When a Zn atom (bonded to 4 O; 3.60 Å from the defect) at an O vacancy holding one H (charge -1; as H on metal; the missing O was bonded to 1 In, 1 Ga and 1 Zn; nearest metals Ga at 1.5 Å, In at 1.8 Å, Zn at 2.3 Å, In at 3.4 Å and Ga at 3.6 Å) in amorphous In-Ga-Zn oxide (In:Ga:Zn = 1:4:1) is calculated with LAK on r2SCAN geometries (remark: such values missed their lab check; a learned potential made the glass; metals trap two of the electrons, and in HSE06 such forms are almost never as stable as charge +1), the C_Q (e²qQ/h) of ⁶⁷Zn is -26.7 MHz.
We ran rev-vdW-DF2 on Ir(CH2CHCH2)(CH2CHCH) on Ir(100) and found that its shortest Ir-Ir bond length at the adsorbate/surface interface is 2.62 Å, its minimum adsorbate–surface C–Ir distance is 2.06 Å, its maximum Ir-C bond length within the adsorbate is 2.20 Å and its longest carbon-carbon bond length in the adsorbate is 1.49 Å.
When an O atom (bonded to 1 In and 3 Zn; 3.88 Å from the defect) at interstitial H (charge -1; as a hydroxyl; nearest metals Zn at 2.6 Å, Zn at 2.6 Å, In at 2.7 Å, In at 2.7 Å and Zn at 3.0 Å) in indium zinc oxide (amorphous, 1 In per 1 Zn) is calculated with r²SCAN (remark: such values missed their lab check; a learned potential made the glass; it may ionize in a larger cell; metals trap two of the electrons, and in HSE06 such forms are almost never as stable as charge +1; includes a lasting rearrangement of the glass), the NQCC C_Q for ¹⁷O is -1.75 MHz and the EFG asymmetry parameter η is 0.12.
We ran HSE06 on r2SCAN geometries on an extra In atom in amorphous Zn2SiO4 (charge +3, mean over cells) (remark: not checked against measurements; a learned potential made the glass; a lower path may be missing) and found that its diffusion barrier for 10 Å of travel starting at the global-minimum site is 3.09 eV.
When C on N's site beside a vacancy of N in free-standing monolayer h-BN is calculated with r2SCAN+rVV10 + spin-orbit coupling (remark: the conduction band edge is a weakly bound state; such values missed their lab check), the trap depth E_c − E_t (1+/0) is 5.09 eV and the trap depth E_c − E_t (0/1-) is 1.01 eV.
We ran r2SCAN+rVV10 on Mg_2 on hydroxylated monoclinic HfO2(-111) (2.3 terminal, 2.3 bridging OH per nm²) (energetically preferred flat adsorption geometry) (remark: may include a change of the surface itself) and found that its smallest Mg-Mg separation within the cluster is 2.85 Å, its shortest adsorbate–O(surface) distance is 1.97 Å, its net spin magnetization of the cluster by Hirshfeld partitioning is 0.2 μB and its adhesion energy relative to the free cluster frozen in its supported geometry (positive = bound) is 2.49 eV.
When the gas-phase reaction HfCp2Cl2 + cyclo[OSiH2OSiH2] → Hf(OSiH2OSiH2(cyclo[CHCHCHCHCH]))CpCl2 (second reactant: a molecular model of a siloxane ring of two Si; surface modeled: silica) is calculated with ωB97M-V//ωB97X-D3(BJ) (remark: not checked against measurements), the Δ‡H at 298 K (singlet PES, referenced to separated reactants) is 58.1 kJ mol⁻¹.
We ran HSE06 on r2SCAN geometries on an additional cobalt atom in the amorphous Na2Si2O5 matrix (defect charge 0, ensemble average over cells) (remark: not checked against measurements; a learned potential made the glass; an electronic state is unsure; a lower path may be missing) and found that its diffusion barrier for 10 Å of travel starting at the global-minimum site is 1.74 eV.
We ran r²SCAN on a Zr atom (bonded to 4 O at 1.92 to 2.10 Å, 1 Cl at 2.61 Å and 1 N at 2.87 Å; bonded to the added Cl; 2.8 Å into the monoclinic ZrO2(010) from the electrode's outer plane) at Cl on O's site (2.3 Å into the monoclinic ZrO2(010) from the electrode's outer plane) in a stack of ZrO2 (monoclinic, (010) orientation) between TiN(001) electrode layers (remark: one small model of the interface; the stack has a lower, rebuilt form; includes a wider rearrangement of the stack; the stack's own moments are left out) and found that its ground-state Bader charge of Zr is 2.55 e and its electron accumulation on the atom upon its core ionization, counted over bands within approx. 1 eV of the Fermi level is 0.90.
When the F-N complex (off-center substitutional F at the Ru site, interstitial N) in Ru in P63/mmc, hexagonal (96-site supercell, F–N distance 2.47 Å, no shared host neighbors, F coordinated by 3 Ru and N by 5 Ru) is calculated with RPBE on rescaled r2SCAN geometries (remark: not checked against measurements; may include binding to the vacancy beside F; the interaction reaches far, so further shells and periodic images may matter), the binding energy of the complex (positive if association is favoured) is 1.119 eV.
When an In atom (bonded to 5 O; to 6 O without the defect; 2.36 Å from the defect) at an O vacancy holding two H (charge +2; as one H on metal and a hydroxyl; the missing O was bonded to 4 In; nearest metals In at 2.1 Å, In at 2.1 Å, In at 2.4 Å, In at 2.6 Å and In at 3.5 Å) in In2O3 in the amorphous state is calculated with LAK on r2SCAN geometries (remark: such values missed their lab check, which had only other elements; a learned potential made the glass), the C_Q(¹¹⁵In) is 128 MHz.
When a T-phase (P42/nmc) ZrO2 (101) film with 6 layers of metal ions and vacuum on both sides (indexed with a = 3.6 Å, b = 3.6 Å, c = 5.2 Å, no adsorbates, Mg-doped in the first cation layer, 1 Mg on Zr sites and 1 O vacancy per 45 Å² cell) is calculated with r2SCAN+rVV10 (remark: not checked against measurements), the average effective coordination number of Mg is 4.1, the average nearest-neighbor bond length of Mg is 2.072 Å, the ⟨q_Bader⟩ of Mg is 1.72 e, the minimum Mg–oxygen vacancy separation is 3.97 Å and the mean Δ(bond vector) far from dopants is 0.01 Å.